Simulation summary

Q: What does DFT (r2SCAN) give for Pd at the Σ5 (310)[001] symmetric tilt grain boundary in bcc Mo (substituting for Mo 2.1 Å from the boundary plane, one solute atom per 0.78 nm²) (remark: this method missed its lab check)?
A: The segregation energy from a substitutional site in bulk Mo (negative if bound) is -0.61 eV.

Task: estimate the r2SCAN on HSE06 geometries result for interstitial C next to a Ga-on-Si substitution in 4H-SiC (4H polytype, charge 0, spin 1/2, on the quasi-cubic site of Si, about Cs symmetry, nucleus: C with 1 C at 1.28 Å, 2 Si at 1.80 to 1.97 Å and 1 Ga at 2.20 Å, part of the defect and with the most spin, mean of 2 alike) (remark: in a test radical the isotropic part was over 25% off the all-electron value).
Answer: isotropic ¹³C hyperfine coupling a 101 MHz and axial ¹³C hyperfine coupling b (A∥ = a + 2b) 28.8 MHz

Task: estimate the BEEF-vdW + harmonic transition-state theory on rescaled rev-vdW-DF2 geometries and vibrations result for P penetration into Ru(10-10) (1.4 P atoms/nm², from its most stable site on the surface to that 2.15 to 4.3 Å deep) (remark: not checked against measurements; the saddle leads to a state with a displaced host atom).
Answer: log10 of the rate constant in s⁻¹ (200 °C) -42.5, log10 of the rate constant in s⁻¹ (300 °C) -32.9 and log10 of the rate constant in s⁻¹ (400 °C) -26.1

Q: What does DFT (r2SCAN) give for the N vacancy next to a Ge-on-Si substitution in β-Si3N4 (P63/m, #176) (in its lowest form at each charge) (remark: its two charges lie on unlike sites or axes; not checked against measurements)?
A: The transition level above valence band (0/-1) is 2.41 eV, the pressure coefficient of the transition level's height above the valence band (0/-1) is -2 meV/GPa and the pressure coefficient of the transition level's depth below the conduction band (0/-1) is 17 meV/GPa.

Q: What does PBEsol ΔSCF on r2SCAN+rVV10 geometries give for a surface O atom (bonded to Si, and to Fe of the adsorbate; 0.3 Å below the adsorbate-free surface's top heavy atom) beside the adsorbed product of the step O-Fe(C5H5)* + HCOOH → O-Fe(O2CH)* + CpH (earlier: FeCp2 binds at O-H and loses Cp as CpH) on SiO2(101) (α-cristobalite, single SiOH: 4.9 nm⁻²) (coverage 0.61 per nm²) (remark: its lab check passed, but had no case like this; the product may have lower forms; less sure, as electrons probably drifted into a level that the hole pulls down)?
A: The core-level O 1s binding energy (from the vacuum level of the adsorbate-free surface, calibrated to one measured line) is 536.58 eV and the core-level O 1s binding-energy shift (relative to the substrate's own line) is -1.37 eV.

Task: estimate the DFT (r2SCAN) result for a Zn atom (bonded to 4 O; 2.43 Å from the defect) at interstitial H (charge -1; as a hydroxyl; nearest metals Zn at 2.4 Å, Zn at 2.5 Å, Zn at 2.6 Å, Zn at 2.8 Å and In at 3.3 Å) in amorphous indium zinc oxide with an atomic In:Zn ratio of 1:1 (remark: not checked against measurements; a learned potential made the glass; it may ionize in a larger cell; metals trap two of the electrons, and in HSE06 such forms are almost never as stable as charge +1; without the cell's charged background, about 0.2 eV higher per unit of positive charge; with the core hole its sign may differ).
Answer: initial-state Zn 1s binding-energy shift (relative to its element's mean in the defect-free film) 0.13 eV and initial-state Zn 1s binding-energy shift (relative to the same atom without the defect) 0.10 eV

Q: What does rev-vdW-DF2 give for the reaction Rh(CH2CHCHCH2)(Cp)* → Rh(cyclo[CCHCHCHCH])(CH2CHCHCH2)* + H* on Rh(100) (remark: it probably has a faster way to split)?
A: The C-H distance in the transition state (breaking bond) is 1.54 Å, the magnitude of the transition state's imaginary frequency (rigid slab) is 761 cm-1, the net Bader charge on the adsorbate in the transition state is -0.39 e and the zero-point correction to the forward barrier is -0.10 eV.

Q: What does r2SCAN+rVV10 give for the band of the bend of OH bonded to Ga and In (the 2nd highest in wavenumber of 4 such; one mode per cell) at the reacting site before the step O-SiH2(NEt2)* + H2O → O-SiH2(OH)* + HNEt2 (earlier: SiH2(NEt2)2 binds at O-H and loses NEt2 as HNEt2) on amorphous InGaZnO4 slab bearing 6.9 OH per square nanometer of surface (1.2 nm² cell) (remark: not checked against measurements; one small patch, and a learned potential made the glass)?
A: The infrared intensity (per cell, field normal to the surface) is 1.3 km/mol.

Q: What does a collision-limit estimate on CCSD(T)//PBE0-D3(BJ) give for the gas-phase reaction MgCp(SiH3) → MgCp + SiH3 (remark: not checked against measurements)?
A: The log10 of an upper bound on the high-pressure rate constant in s⁻¹ (200 °C) is -10.8, the log10 of an upper bound on the high-pressure rate constant in s⁻¹ (300 °C) is -5.8 and the log10 of an upper bound on the high-pressure rate constant in s⁻¹ (400 °C) is -2.3.

Q: What does a mean-field microkinetic model on optB88-vdW//rev-vdW-DF2 (worse than guessing on published processes) give for thermal ALD of CoAl on Al/Co-terminated CoAl(110) from Co(EtCp)2, then AlI3, then H2 (doses: 10 Pa for 2 s then 100 Pa for 10 s then 100 Pa for 10 s, with 5 s purges) (remark: this model missed its lab check; the model has no sink for the precursor's carbon, so any that stays limits growth; self-limited growth, with solid C favoured)?
A: The net Al growth per cycle (400 °C) is 0.30 atoms/nm² and the net Co growth per cycle (400 °C) is 0.30 atoms/nm².

Q: What does DD-PBE0 on HSE06 geometries give for a Cd-on-Ge substitution in rutile GeO2 (charge 0, spin 1, about D2h symmetry, nucleus: Ge with 6 O at 1.84 to 1.91 Å, 3.48 Å from the atom with the most spin, mean of 4 alike)?
A: The quadrupole coupling eQVzz/h of ⁷³Ge is 25.3 MHz and the net spin on the atom (in its Voronoi cell) is -0.001 electrons.

Task: estimate the hybrid DFT (HSE06) result for F_O in amorphous In-Ga-Zn-O (In:Ga:Zn = 10:1:1) (at an O site originally bonded to Ga at 1.86 Å, Ga at 1.87 Å, Zn at 1.97 Å) (remark: a learned potential made the glass; not checked against measurements; one site in one model; includes a lasting rearrangement of the glass).
Answer: Fermi level, counted upwards from the conduction band minimum, at which the ion takes two electrons and parts into a neutral O vacancy and a distant ion (charge +1) 1.36 eV